Crystal & Symmetry & Case & Method & Computed band gap [eV] \\
\hline
(001)-oriented Y$_{4}$RhNi surface & C2/c, #15 & 5.0 Å film & r²SCAN+rVV10 & 0.00 \\
ZrRh$_{5}$In$_{4}$ & P4/mmm, #123 & - & SOGGA & 0.00 \\
(010)-oriented Zr$_{2}$Ti$_{3}$RuN$_{6}$ surface & C2/m, #12 & 13.8 Å film & DFT-PBEsol & 0.00 \\
La3Pd2CuIn3 & P-62m & (10-10) surface, 6.6 Å film & DFT-PBEsol & 0.00 \\
ZnGe$_{2}$O$_{5}$ & C2/c, #15 & - & ωB97X & 9.02 \\
CaCu2Si & P63/mmc & (10-10) surface, 3.5 Å film & DFT (r2SCAN) & 0.00 \\
In$_{2}$BiS & Fddd, #70 & - & HISS & 0.00 \\
SrNi2Ga2 & - & (101) film, about 12 Å thick (on the ordered crystal's own axes), with In for the outermost Ga & hybrid DFT (HSE06) & 0.00 \\
(101)-oriented Zr$_{4}$CoPt surface & P4/mcc, #124 & 8.3 Å film & HSE03 & 0.00 \\
V$_{2}$Mo & - & (110) surface slab, about 11 Å thick, with Si for the outermost V & HSE12s & 0.00 \\
Ta$_{2}$Nb$_{2}$Pt$_{5}$ & Immm, #71 & - & rSCAN & 0.00 \\
KNa2VO4 & I-42m & (100) surface, 11.5 Å film & r²SCAN+rVV10 & 3.91 \\
Ruddlesden-Popper Ba2SnO4 & I4/mmm & - & hybrid DFT (HSE06) & 4.43 \\
(010)-oriented BeZnTe$_{2}$ surface & Pna2$_{1}$, #33 & 16.5 Å film & HSE12 & 3.05 \\
PtAlO$_{4}$ & Pmmm, #47 & - & DFT-PBEsol & 0.00 \\
Cd6S5Se & Cm & - & DFT-PBEsol & 0.68 \\